| formula | case | functional | remark | mixing enthalpy ΔH_mix with respect to InTe and InS in the same 2D structure [meV/atom] |
|---|---|---|---|---|
| In₆TeS₅ | isolated sheet | HSEsol | doubtful: it includes the strain energy of another functional's geometry | 8.772 |